We ran r²SCAN+rVV10 on the (10$\bar{1}$7) surface plane of Pb$_2$SbF (R$\bar{3}$m) and found that its specific surface energy is 0.37 J/m^2.